Simulation summary

## hydroxylated monoclinic HfO2(-111), with 2.3 terminal OH and 2.3 bridging OH per nm², reaction O-H* + MoCl5 → O-MoCl4* + HCl (first ligand exchange), 1.31 nm² cell
r2SCAN+rVV10 results
Bader charge of the reacting H atom at the transition state: 0.52 e
Bader charge of the reacting Mo atom at the transition state: 2.24 e
Bader charge of the reacting Cl atom at the transition state: -0.53 e

## the aqueous cleavage of the Sn-O bond of Sn(OH)3-OSn(OH)3 (a cluster model of SnO2) by water, 6 further explicit waters, in pure water, hydrolysis
ωB97M-V/C-PCM//B3LYP-D4 results
remark: this method missed its lab check; a structure keeps a stray imaginary mode; includes the metal's uptake of water; the metal may hold too few waters; forms with a further bridge, which can be much lower, were left out
Gibbs free energy of the reactant complex relative to the separated reactants at 25 °C: -130.1 kJ/mol